Calculated properties

[DFT-r2SCAN] orthorhombic ordered In0.5Ga1.5O3 (Pna2_1): magnetic moment per atom = 0.00 μ_B/atom
[DFT-r2SCAN] Bi2Ru2O7 (Fd-3m): magnetic moment per atom = 0.00 μ_B/atom
[r²SCAN0] cubic caesium metaphosphate (CsPO3) (P2_13): magnetic moment per atom = 0.00 μ_B/atom
[DFT-r2SCAN] Ir2Zn3Sn5 (P1): magnetic moment per atom = 0.00 μ_B/atom
[r²SCAN+rVV10] FeTa3N6 (C2/m): magnetic moment per atom = 0.00 μ_B/atom
[DFT-r2SCAN] monoclinic AgAl3O5 (P2_1/c): magnetic moment per atom = 0.00 μ_B/atom
[DFT-HSE06] monoclinic ordered Cs0.25Na1.75S5 (P2_1/c): magnetic moment per atom = 0.00 μ_B/atom
[optB86b-vdW] KBiO2 (Fdd2): magnetic moment per atom = 0.00 μ_B/atom
[DFT-r2SCAN] Cu3InO6 (Ia-3) (remark: the magnetic order is undecided): magnetic moment per atom = 0.03 μ_B/atom
[DFT-r2SCAN] monoclinic MoNi4P (C2/m) (remark: the magnetic order is undecided): magnetic moment per atom = 0.15 μ_B/atom
[DFT-r2SCAN] trigonal Ga2RuO6 (P-31m): magnetic moment per atom = 0.22 μ_B/atom
[DFT-r2SCAN] CoRu3 (P-3m1) (remark: the magnetic order is undecided): magnetic moment per atom = 0.42 μ_B/atom
[DFT-r2SCAN] trigonal Ga2TiO2 (P-3m1): magnetic moment per atom = 0.00 μ_B/atom
[r²SCAN+U] tetragonal Ni2O(PO4) (I4_1/amd): magnetic moment per atom = 0.38 μ_B/atom
[DFT-r2SCAN] orthorhombic Ca2SnPF3 (Pmmn): magnetic moment per atom = 0.00 μ_B/atom
[DFT-r2SCAN] hexagonal TiFeGe (P-62m): magnetic moment per atom = 0.00 μ_B/atom
[DFT-r2SCAN] orthorhombic Co2NiPt (Cmcm): magnetic moment per atom = 1.31 μ_B/atom
[DFT-HSE06] trigonal CaMgFe4O8 (P-31m): magnetic moment per atom = 0.00 μ_B/atom
[r²SCAN+rVV10] monoclinic RhVS4 (Cm): magnetic moment per atom = 0.00 μ_B/atom
[DFT-r2SCAN] Hf2NbO6 (P63/mmc) (remark: the magnetic order is undecided): magnetic moment per atom = 0.11 μ_B/atom
[DFT-r2SCAN] tetragonal Cr2MnGe (P4/mmm): magnetic moment per atom = 0.88 μ_B/atom
[DFT-r2SCAN] tetragonal PbSe3 (P-42_1m): magnetic moment per atom = 0.00 μ_B/atom
[r²SCAN+rVV10] monoclinic Ru2InSb5 (Pc): magnetic moment per atom = 0.00 μ_B/atom
[r²SCAN+rVV10] chalcopyrite LISe: magnetic moment per atom = 0.00 μ_B/atom